{"formula": "Ta substituting for Si at the (211) twin boundary in C11b MoSi2", "case": "solute coverage of one atom per 0.85 nm²", "xc": "r2SCAN meta-GGA", "remark": "not checked against measurements", "minimum segregation energy over all sites, relative to a substitutional site in bulk MoSi2 (negative if bound) [eV]": -2.73}